Calculated properties

W4OsSi10 [I4/m] | a learned potential, on a structure that the potential relaxed and DFT didn't | volume of the MLFF-optimized structure without DFT optimization: 13.31 Å³ per atom | MLIP formation energy (MLIP-relaxed structure, no DFT relaxation): -0.226 eV atom⁻¹ | ML-potential decomposition energy (negative if stable, structure relaxed by the potential and not by DFT): 94 meV per atom
Ge2Nb9S6 [P-62m] | a learned potential, on a structure that the potential relaxed and DFT didn't | volume of the MLFF-optimized structure without DFT optimization: 18.17 Å³ per atom | MLIP formation energy (MLIP-relaxed structure, no DFT relaxation): -0.913 eV atom⁻¹ | ML-potential decomposition energy (negative if stable, structure relaxed by the potential and not by DFT): 68 meV per atom
Zr6AgPb [P-6m2] | a learned potential, on a structure that the potential relaxed and DFT didn't | volume of the MLFF-optimized structure without DFT optimization: 21.72 Å³ per atom | MLIP formation energy (MLIP-relaxed structure, no DFT relaxation): -0.085 eV atom⁻¹ | ML-potential decomposition energy (negative if stable, structure relaxed by the potential and not by DFT): 79 meV per atom
KHf4Ta2B8Bi3 [P-3m1] | a learned potential, on a structure that the potential relaxed and DFT didn't | volume of the MLFF-optimized structure without DFT optimization: 15.82 Å³ per atom | MLIP formation energy (MLIP-relaxed structure, no DFT relaxation): -0.681 eV atom⁻¹ | ML-potential decomposition energy (negative if stable, structure relaxed by the potential and not by DFT): 145 meV per atom